DFT results

| Formula | Symmetry | Method | Remark | ΔH_mix relative to RaAg₂SiS₄ (I222) and RaNa₂SiS₄ (I222) [meV per atom] |
|---|---|---|---|---|
| Ra2NaAg3Si2S8 | P2 | DFT-HSE06 | doubtful: it includes the strain energy of another functional's geometry | -0.459 |